PBEsol+U predicts that VTa3O10 in P1 (remark: doubtful: it includes the strain energy of another functional's geometry) has an alloy formation enthalpy from the C2/c parent compounds Ta2O5 and V2O5 of 17.71 meV per atom.